## KTlAl2O4 (potassium thallium aluminum oxide) [P222_1, #17]
DFT-r2SCAN results
calculated band gap: 3.24 eV

## Li4Ba3Sb4 (lithium barium antimonide) [Immm, #71]
r2SCAN+rVV10 results
net magnetic moment: 0.00 μB/atom